compound	space group	case	theory	remark	average electron effective mass [m_0]
BiSbTe₃	-	two-dimensional crystal, in-plane εxx = εyy = +0.75%	WC	-	0.09
Pb₂KCsBr₆	P4/mmm	-	GGA-PBEsol	-	0.20
Ba8Sb4OH2	I4/mmm	-2.4% biaxial strain in the (001) plane	GGA-PBEsol	-	0.13
NbTaLi₂O₆	C2/m	-	LDA	doubtful	3.66
Mg3Cd3Zn2O8	Pmm2	-3% biaxial strain in the (001) plane	GGA-PBE	-	0.20
Sr₂SeSO₂	R3m	-	GGA-PBEsol	-	0.61
AgSrSF	P4/nmm	-	r²SCAN	-	0.38
ordered WSe₁.₅Te₀.₅	P3m1	-	rev-vdW-DF2	-	0.48
NaCrO2	C2/m	-	GGA-PBE	doubtful	1.23
AlB₆N₇	Fmm2	under 4 GPa pressure	PBE+D3(BJ)	-	0.50
CuLaSTe	P2₁/c	+1.5% (010) biaxial strain	PBE+D3	-	0.28
hafnium oxide	P4₂/nmc	-	GLLB-SC	-	0.97
ordered Ge₀.₇₅Si₀.₂₅O₂	Cmmm	+1.5% (001) biaxial strain	TASK	-	0.33
Zn₃STe₂	C222	under biaxial strain of +2.4% in the (001) plane, other dimensions fixed	GGA-PBEsol	-	0.09
Al₂Ga₃InN₆	R3	-	GGA-PBEsol	-	0.20
HfY₂GeO₇	Cm	under 5 GPa pressure	r²SCAN	-	0.61
Ti₂ZrPb₃O₉	Pm	applied [100]–[010] shear of +3%	GGA-PBEsol	doubtful	0.93
copper gallium oxide	R-3m	using the CuAlO₂ cell parameters	SCAN	-	0.52
Cu4TiS4	I-42m	-1.5% biaxial strain in the (001) plane	GGA-PBEsol	-	0.78
ordered Al₁.₅Ga₀.₅O₃	Cm	under biaxial strain of -4.5% in the (010) plane, other dimensions fixed	r²SCAN	-	0.39
GaAlAsP	Pmm2	+2.4% (010) biaxial strain	r²SCAN	-	0.33
InScYN₃	Cm	applied [001]–[010] shear of +4.5%	mBJ	-	0.47
ordered CaCl₀.₄Br₁.₆	P4/n	-	GGA-PBEsol	-	0.97
α-vanadium pentoxide	Pmmn	-0.5% (100) biaxial strain	GGA-PBE	-	3.02
Sn₃S₅Se	P3m1	-	r2SCAN+D3(BJ)	-	0.42
MgZnHgTe3	Imm2	+2% biaxial strain in the (001) plane, other dimensions held	r²SCAN	-	0.09
ordered Sb₂S₁.₅Te₁.₅	-	two-dimensional crystal, in-plane εxx = εyy = +1%	PBE+D3(BJ)	-	0.15
PtBrCl	Cc	+1.5% (010) biaxial strain	LDA	-	0.58
PbZrO3	Amm2	-	GGA-PBE	-	0.36
Ni₄Lu₃YSb₄	P-43m	under 12 GPa pressure	LDA	doubtful: the gap is so narrow that the bands may be inverted	0.66
LiPbOF	P4/nmm	-	GGA-PBE	-	0.94
ordered Ge₀.₅Si₀.₅P	P3m1	-	GLLB-SC	doubtful	0.39